| Compound | Space group | System | Functional | Remark | Highest-frequency Γ mode without LO–TO splitting [cm^-1] |
|---|---|---|---|---|---|
| CaCdS₃Zn | P3m1, no. 156 | -1% biaxial strain in the (0001) plane | PBE | without LO-TO splitting | 332 |
| ScPt3 | Pm-3m | on the lattice of YPt3 | MACE-MPA-0 (machine-learned potential) | without LO-TO splitting | 162 |
| Cd₂HgS₃ | I4̄m2, no. 119 | +2% biaxial strain in the (001) plane, other dimensions held | r2SCAN | without LO-TO splitting | 265 |
| CoPtSi₄ | P4/mmm, no. 123 | - | PET-OMat-S (machine-learned potential) | without LO-TO splitting | 388 |
| AlCTi₂ MAX phase | P6₃/mmc, no. 194 | - | LDA | without LO-TO splitting | 680 |
| Ca₂O₆SnTi | Pmm2, no. 25 | - | SevenNet-l3i5 (machine-learned potential) | without LO-TO splitting | 751 |
| GeMg₂O₆Sn | R3, no. 146 | at 2 GPa | PBEsol | without LO-TO splitting | 659 |
| KLiTe | P4/nmm, no. 129 | -2% biaxial strain in the (001) plane | PBE | without LO-TO splitting | 334 |
| aluminium monosulfide | - | two-dimensional crystal, on the lattice of GaS | MACE-MPA-0 (machine-learned potential) | without LO-TO splitting | 424 |
| HgTe₂Zn | P4̄m2, no. 115 | -0.75% uniaxial strain along [110] | PET-OMat-S+D3(BJ) (machine-learned potential) | without LO-TO splitting | 175 |
| L10 GaMn | - | - | r2SCAN | without LO-TO splitting | 247 |
| Cd2SeTe | P3m1 | -1.5% biaxial strain in the (0001) plane | PBE | without LO-TO splitting | 167 |